rev-vdW-DF2 gives *CHCCHCHCHCHO + *O → *CHCCHCCHCHO + *OH on Ru(0001) (remark: this method missed its lab check) an energy barrier measured from the isolated adsorbed reactants of 1.52 eV.

RPBE//rev-vdW-DF2 gives the reaction between surface-bound Al(CH3) and H that leaves Al and CH4 adsorbed on the (110) plane of molybdenum (remark: only an estimate, as no saddle converged) an energy barrier measured from the isolated adsorbed reactants of 1.79 eV.